| crystal | space group | method | result |
|---|---|---|---|
| tetragonal Ir₂RbSb₂ | I4/mmm, tetragonal | GGA-PBEsol | ωln 9.1 meV; clean-limit London penetration depth 75 nm; coherence length ξ of the defect-free superconductor 3342 nm; λ⟨ω²⟩ 49 meV² |
| cubic PdRhTiSc | F-43m, cubic | GGA-PBEsol | ωln 9.8 meV; clean-limit London penetration depth 55 nm; coherence length ξ of the defect-free superconductor 38 nm; superconducting gap variation over the Fermi surface 39 %; λ⟨ω²⟩ 188 meV² |
| hexagonal TaSnS₂ | P-6m2, hexagonal | GGA-PBEsol | ωln 11.7 meV; clean-limit London penetration depth 53 nm; coherence length ξ of the defect-free superconductor 3668 nm; λ⟨ω²⟩ 129 meV² |
| tetragonal Rh₂CaP₂ | I4/mmm, tetragonal | GGA-PBEsol | ωln 24.7 meV; clean-limit London penetration depth 80 nm; coherence length ξ of the defect-free superconductor 161 nm; superconducting gap variation over the Fermi surface 54 %; λ⟨ω²⟩ 465 meV²; thermodynamic critical field μ₀H_c(T = 0 K) 20 mT |
| PtHg4 | Im-3m | GGA-PBEsol | ωln 6.2 meV; λ⟨ω²⟩ 14 meV² |
| tetragonal Ag₂Ba₃ | I4/mmm, tetragonal | GGA-PBEsol | ωln 6.1 meV; clean-limit London penetration depth 72 nm; coherence length ξ of the defect-free superconductor 636 nm; λ⟨ω²⟩ 25 meV² |
| tetragonal PbTh₂ | I4/mcm, tetragonal | GGA-PBEsol | ωln 8.4 meV; λ⟨ω²⟩ 30 meV² |
| orthorhombic Ti₂ZrO | Cmmm, orthorhombic | GGA-PBEsol | ωln 25.4 meV; clean-limit London penetration depth 62 nm; coherence length ξ of the defect-free superconductor 3111 nm; λ⟨ω²⟩ 301 meV² |